Calculated properties

| crystal | symmetry | case | method | result |
|---|---|---|---|---|
| monoclinic HfO2 | P2_1/c | Te_{O}, charge -1, spin 1/2, on the O site with 3 Hf at a mean 2.08 Å, about C1 symmetry, nucleus: Te with 4 Hf at 2.58 to 2.91 Å and 4 O at 2.68 to 2.95 Å, part of the defect, 2.58 Å from the atom with the most spin | PBEsol on HSE06 geometries | net spin on the atom (in its Voronoi cell) 0.012 electrons |
| α-cristobalite SiO2(101) terminated by 4.9 non-geminal single silanol groups per nm² | - | reaction O-Mn(iPr-amd)* + N2H4 → O-Mn(NHNH2)* + HiPr-amd (co-reactant's ligand exchange; following O-H* + Mn(iPr-amd)2 → O-Mn(iPr-amd)* + HiPr-amd; the grafted Mn is bonded to one O and one OH of the surface; iPr-amd = N,N'-diisopropylacetamidinato), surface cell area 1.63 nm² | r2SCAN+rVV10 | length of the new Mn-N bond in the product 1.95 Å |